DFT results

compound & symmetry & functional & bulk elastic modulus [GPa] \\
\hline
Pt$_{3}$Ru$_{4}$ & Pnma, orthorhombic & r2SCAN & 304 \\
Nb5Ge3B & Pnma & r2SCAN & 170 \\
Mg$_{3}$Na$_{6}$Se$_{12}$Si$_{4}$ & P2, monoclinic & r²SCAN+rVV10 & 37 \\
digallium pentatelluride & I4/m, tetragonal & r²SCAN+rVV10 & 24 \\